DFT results

glassy (Al2O3)0.307(SiO2)0.571(La2O3)0.121 was studied in r²SCAN (remark: a learned potential made the glass), where its formation energy equals -3.151 eV/atom.
glassy (MgO)0.645(Al2O3)0.29(SiO2)0.065 was studied in r²SCAN (remark: a learned potential made the glass), where its formation energy equals -2.967 eV/atom.
amorphous As24Ge24S44.2Se7.8 was studied in r²SCAN+D3 (remark: a learned potential made the glass), where its formation energy equals -0.150 eV/atom.
Within r²SCAN+D3, glassy Sb18Te44.3S37.7 (remark: a learned potential made the glass) is found to have a formation energy of -0.0152 eV/atom.
glassy Si0.8Al0.15Ti0.05O1.15N0.517 was studied in r²SCAN (remark: a learned potential made the glass), where its formation energy equals -2.289 eV/atom.
glassy As47Te53 was studied in r²SCAN+D3 (remark: a learned potential made the glass), where its formation energy equals 0.117 eV/atom.
amorphous La48Si47Ti5 oxynitride with 10% N was studied in r²SCAN (remark: a learned potential made the glass), where its formation energy equals -3.165 eV/atom.